When C5H12Cl2N2Pd (space group P212121) (at 1.5 GPa) is calculated with DFT-HSE06 (remark: doubtful), the harmonic mean of the directional hole effective masses is 3.976 m0. When orthorhombic Mg5HgSTe5 (space group Pmm2, No. 25) is calculated with MVS, the harmonic mean of the directional hole effective masses is 0.646 m0. We ran DFT-r2SCAN on monoclinic RbKLiAs (space group P2_1/m, No. 11) (remark: doubtful) and found that its harmonic mean of the directional hole effective masses is 4.222 m0. When tetragonal Mg3BN3 (space group P4/mmm, No. 123) is calculated with DFT-PBEsol (remark: doubtful: the gap is so narrow that the bands may be inverted), the harmonic mean of the directional hole effective masses is 0.752 m0.